Q: What does DFT-PBEsol give for RuTaCN in P6₃mc (in the RuMoCN lattice)?
A: The near-Fermi-level density of states (DOS, window half-width ≈ 0.2 eV) is 0.593 states/eV per atom.

Task: estimate the DFT-PBE result for Ba₂TiSnO₆ in P4/mmm (uniaxial strain ∥ [001]: +1%).
Answer: strain energy Es 0.840 meV atom⁻¹ and σ_uniaxial (tensile > 0) 2.011 GPa

Q: What does PET-OMat-S (machine-learned potential) give for NbW2C3 in P-6m2 (P3m1 order with 33% unlike pairs)?
A: The lowest optical-branch frequency at the BZ center (negative for an imaginary mode) is 76.77 cm^-1.

Task: estimate the DFT-PBEsol result for TiSi in Cmmm (+1% uniaxial strain along [010]).
Answer: near-Fermi-level density of states (DOS, window half-width ≈ 0.2 eV) 0.575 states/eV per atom, strain energy Es 0.587 meV atom⁻¹ and σ_uniaxial (tensile > 0) 1.091 GPa

Q: What does PET-OMat-S (machine-learned potential) give for Co₂Cu₃Al₂ in R3m (biaxial ε∥ = -1%, (0001) plane)?
A: The V/N is 12.2 Å³ per atom.

Task: estimate the DFT-PBEsol result for Ag2AuAsCl6 in Fm-3m (on the lattice of K2AuAsCl6).
Answer: mean nearest-neighbour distance 2.720 Å and average of the 12 shortest interatomic distances from the Ag site 3.590 Å

Q: What does WC give for Zr₂FeB₂ in P4/mbm (shear strain of +1.2% between the [001] and [100] directions)?
A: The near-Fermi-level density of states (DOS, window half-width ≈ 0.2 eV) is 0.380 states/eV per atom, the spin polarization around the Fermi energy is -0.79 % and the highest spin moment of any atom is 0.426 μB.

Q: What does GW (G₀W₀@PBEsol) give for CdZnS₂ in R3m?
A: The computed minimum direct band gap is 2.352 eV.

Q: What does DFT-PBE give for ScGa₂Y₃N₆ in Cm?
A: The computed band gap is 1.82 eV.

Q: What does DFT-PBEsol give for YSc6InN8 in C2/m?
A: The directional harmonic mean hole mass ⟨1/mh*⟩⁻¹ is 0.378 mₑ.

Task: estimate the DFT-PBE result for WAlN2 in P3m1 (+1.5% biaxial strain in the (0001) plane).
Answer: out-of-plane strain normal to (0001) -0.839 %

Task: estimate the DFT-r2SCAN result for Hf2WMo3N6 in P3m1 (at 6 GPa).
Answer: unit-cell edge length a 2.905 Å, cell parameter along the c axis 17.11 Å, D_calc 12.12 g cm⁻³, mean nearest-neighbour distance 2.192 Å, smallest first-neighbour distance of tungsten 2.180 Å and longest W bond length in the first coordination shell 2.191 Å